compound  symmetry  method  remark  result
inverse spinel magnesium gallate  P4122  r2SCAN meta-GGA  signs depend on the cell's orientation  Pockels coefficient (r41) 0.02 pm/V
Ba2MoO5  P1  r2SCAN meta-GGA  signs depend on the cell's orientation  Pockels coefficient (r62) -0.90 pm/V; Pockels coefficient (r53) -0.75 pm/V; Pockels coefficient (r21) 0.21 pm/V; Pockels coefficient (r11) 0.14 pm/V; Pockels coefficient (r41) -0.10 pm/V; Pockels coefficient (r52) 0.07 pm/V
AgZnAsS3  Cc  r2SCAN meta-GGA  signs depend on the cell's orientation  Pockels coefficient (r23) 0.51 pm/V; Pockels coefficient (r53) -0.50 pm/V; Pockels coefficient (r51) -0.10 pm/V; Pockels coefficient (r13) -0.07 pm/V
AgAuF6  P312  r2SCAN meta-GGA  signs depend on the cell's orientation  Pockels coefficient (r22) 30.5 pm/V; Pockels coefficient (r41) 0.71 pm/V
Sr2Ga2SiO7  P21  r2SCAN meta-GGA  signs depend on the cell's orientation  Pockels coefficient (r43) 0.07 pm/V; Pockels coefficient (r12) -0.06 pm/V
ordered CuGaTe1.5S0.5  C2  r2SCAN and r2SCAN+rVV10  signs depend on the cell's orientation  Pockels coefficient (r43) -3.86 pm/V; Pockels coefficient (r63) -3.69 pm/V; Pockels coefficient (r32) -3.60 pm/V; Pockels coefficient (r41) -3.49 pm/V; Pockels coefficient (r52) -3.39 pm/V; Pockels coefficient (r12) 3.14 pm/V
RbCd(NO2)3  R3  r2SCAN meta-GGA  signs depend on the cell's orientation  Pockels coefficient (r33) 3.50 pm/V; Pockels coefficient (r13) 1.39 pm/V; Pockels coefficient (r51) 1.13 pm/V; Pockels coefficient (r41) -1.07 pm/V; Pockels coefficient (r11) -0.16 pm/V; Pockels coefficient (r22) 0.11 pm/V
cubic boron arsenide  -  r2SCAN meta-GGA  signs depend on the cell's orientation  Pockels coefficient (r41) 0.43 pm/V
Al9Si2O16(BO3)  Cm  r2SCAN meta-GGA  signs depend on the cell's orientation  Pockels coefficient (r21) -0.14 pm/V; Pockels coefficient (r53) -0.12 pm/V; Pockels coefficient (r51) -0.08 pm/V; Pockels coefficient (r23) -0.06 pm/V
MgCdTeSe  Cc  r2SCAN and r2SCAN+rVV10  signs depend on the cell's orientation  Pockels coefficient (r31) 0.17 pm/V; Pockels coefficient (r62) 0.13 pm/V; Pockels coefficient (r21) -0.05 pm/V; Pockels coefficient (r33) 0.05 pm/V
ε-vanadyl phosphate  Cc  r2SCAN meta-GGA  signs depend on the cell's orientation  Pockels coefficient (r23) 1.27 pm/V; Pockels coefficient (r13) 0.99 pm/V; Pockels coefficient (r21) -0.58 pm/V; Pockels coefficient (r53) -0.25 pm/V
La4Cu4O4SeS3  P4mm  r2SCAN meta-GGA  signs depend on the cell's orientation  Pockels coefficient (r33) 0.40 pm/V; Pockels coefficient (r51) 0.35 pm/V; Pockels coefficient (r13) 0.00 pm/V
Lu15ScO24  C2  r2SCAN meta-GGA  signs depend on the cell's orientation  Pockels coefficient (r43) -0.25 pm/V; Pockels coefficient (r32) -0.24 pm/V; Pockels coefficient (r22) 0.14 pm/V; Pockels coefficient (r61) 0.09 pm/V; Pockels coefficient (r41) -0.08 pm/V; Pockels coefficient (r63) -0.05 pm/V
ordered Hf0.875Zr0.125O2  P1  r2SCAN meta-GGA  signs depend on the cell's orientation  Pockels coefficient (r42) -0.08 pm/V; Pockels coefficient (r63) -0.06 pm/V; Pockels coefficient (r41) -0.05 pm/V; Pockels coefficient (r52) -0.04 pm/V; Pockels coefficient (r13) 0.03 pm/V; Pockels coefficient (r51) 0.02 pm/V
ordered Ba0.75Sr0.25MoO4  P1  r2SCAN meta-GGA  signs depend on the cell's orientation  Pockels coefficient (r21) 0.05 pm/V; Pockels coefficient (r41) -0.05 pm/V; Pockels coefficient (r53) -0.04 pm/V; Pockels coefficient (r62) 0.04 pm/V; Pockels coefficient (r11) 0.01 pm/V; Pockels coefficient (r52) 0.01 pm/V
AgCd2AlS4  I-42m  r2SCAN meta-GGA  signs depend on the cell's orientation  Pockels coefficient (r41) 2.79 pm/V; Pockels coefficient (r63) 2.47 pm/V
HgO (mercuric oxide)  P3221  r2SCAN and r2SCAN+rVV10  signs depend on the cell's orientation  Pockels coefficient (r11) 3.23 pm/V; Pockels coefficient (r41) -0.89 pm/V
BaLaON  Pca21  r2SCAN meta-GGA  signs depend on the cell's orientation  Pockels coefficient (r33) 8.26 pm/V; Pockels coefficient (r13) -8.05 pm/V; Pockels coefficient (r23) -5.53 pm/V; Pockels coefficient (r51) -4.80 pm/V; Pockels coefficient (r42) -3.08 pm/V
ZnInAlTeSe3  P1  r2SCAN and r2SCAN+rVV10  signs depend on the cell's orientation  Pockels coefficient (r42) -0.70 pm/V; Pockels coefficient (r22) -0.64 pm/V; Pockels coefficient (r21) -0.64 pm/V; Pockels coefficient (r31) -0.61 pm/V; Pockels coefficient (r62) -0.59 pm/V; Pockels coefficient (r51) 0.59 pm/V
Hf3O3N2  Cm  r2SCAN meta-GGA  signs depend on the cell's orientation  Pockels coefficient (r21) 0.93 pm/V; Pockels coefficient (r51) 0.27 pm/V; Pockels coefficient (r13) -0.12 pm/V; Pockels coefficient (r33) 0.00 pm/V
Ag2AlBS4  I-4  r2SCAN meta-GGA  signs depend on the cell's orientation  Pockels coefficient (r41) -1.69 pm/V; Pockels coefficient (r63) -1.41 pm/V; Pockels coefficient (r51) 0.35 pm/V; Pockels coefficient (r13) 0.30 pm/V
ordered AgAlTe0.5Se1.5  C2  r2SCAN and r2SCAN+rVV10  signs depend on the cell's orientation  Pockels coefficient (r61) -1.05 pm/V; Pockels coefficient (r22) 0.75 pm/V
Ba5In4Te4S7  Imm2  r2SCAN and r2SCAN+rVV10  signs depend on the cell's orientation  Pockels coefficient (r23) -2.03 pm/V; Pockels coefficient (r42) -1.67 pm/V; Pockels coefficient (r33) 1.58 pm/V; Pockels coefficient (r13) -0.59 pm/V; Pockels coefficient (r51) -0.52 pm/V
Mg2InVN4  Pmn21  r2SCAN meta-GGA  signs depend on the cell's orientation  Pockels coefficient (r51) -1.41 pm/V; Pockels coefficient (r23) -1.12 pm/V; Pockels coefficient (r13) -1.11 pm/V; Pockels coefficient (r33) 1.10 pm/V; Pockels coefficient (r42) -1.03 pm/V
ZnO (zinc oxide)  R3m  r2SCAN meta-GGA  signs depend on the cell's orientation  Pockels coefficient (r33) 4.18 pm/V; Pockels coefficient (r13) -2.16 pm/V; Pockels coefficient (r51) -1.91 pm/V; Pockels coefficient (r22) 1.02 pm/V
MoO3  Pna21  r2SCAN meta-GGA  signs depend on the cell's orientation  Pockels coefficient (r33) 32.2 pm/V; Pockels coefficient (r13) 2.36 pm/V; Pockels coefficient (r23) -2.29 pm/V; Pockels coefficient (r42) -0.25 pm/V; Pockels coefficient (r51) -0.17 pm/V
Na2PdSe2  Cmc21  r2SCAN meta-GGA  signs depend on the cell's orientation  Pockels coefficient (r51) -4.07 pm/V; Pockels coefficient (r33) 1.81 pm/V; Pockels coefficient (r13) -1.76 pm/V; Pockels coefficient (r42) 0.81 pm/V; Pockels coefficient (r23) -0.33 pm/V
Bi6TiO8(PO4)2  C2  r2SCAN meta-GGA  signs depend on the cell's orientation  Pockels coefficient (r41) 0.93 pm/V; Pockels coefficient (r52) 0.32 pm/V
GaPSe3S  P1  r2SCAN and r2SCAN+rVV10  signs depend on the cell's orientation  Pockels coefficient (r62) -0.57 pm/V; Pockels coefficient (r61) 0.53 pm/V; Pockels coefficient (r43) -0.44 pm/V; Pockels coefficient (r21) -0.22 pm/V; Pockels coefficient (r33) 0.19 pm/V; Pockels coefficient (r32) -0.11 pm/V
AgIn3Se5  P1  r2SCAN and r2SCAN+rVV10  signs depend on the cell's orientation  Pockels coefficient (r62) -4.20 pm/V; Pockels coefficient (r21) -3.98 pm/V; Pockels coefficient (r53) 3.63 pm/V; Pockels coefficient (r41) 3.49 pm/V; Pockels coefficient (r63) 3.48 pm/V; Pockels coefficient (r31) 3.32 pm/V
MgBeSi2As4  I-4  r2SCAN meta-GGA  signs depend on the cell's orientation  Pockels coefficient (r63) 1.73 pm/V; Pockels coefficient (r41) 1.50 pm/V; Pockels coefficient (r13) -0.43 pm/V; Pockels coefficient (r51) -0.37 pm/V
RhNbO4  I41md  r2SCAN meta-GGA  signs depend on the cell's orientation  Pockels coefficient (r51) -8.90 pm/V; Pockels coefficient (r33) -2.88 pm/V; Pockels coefficient (r13) 2.49 pm/V